formula, case, method, remark, binding energy relative to the free atom (positive = bound) [eV]
"a single Pd adatom on bare Si(100), with buckled dimers (p(2×2))", unreacted with the surface, rev-vdW-DF2, the same calculation in r2SCAN+rVV10 missed its lab check; an atom lies within the surface; the intact adatom is only metastable, 3.89
single Nb adatom on β-Si3N4(10-10) with 4.5 NH2 and 4.5 NH per nm², not reacted with the substrate, r2SCAN+rVV10, this method missed its lab check; rests on an intact structure that is metastable against reacting with the surface, 1.74
a single Mg adatom on α-cristobalite SiO2(101) with 4.9 single silanols per nm², unreacted with the surface, rev-vdW-DF2, the same calculation in r2SCAN+rVV10 missed its lab check, 0.16
a single Sb adatom on bare C54-TiSi2(001), including any reaction with the surface, DFT-PBEsol, "the same calculation in r2SCAN+rVV10 missed its lab check; it reacts with the surface, and a lower structure may well be missing; the thin slab distorts; the surface is metastable, as it has a lower form", 4.36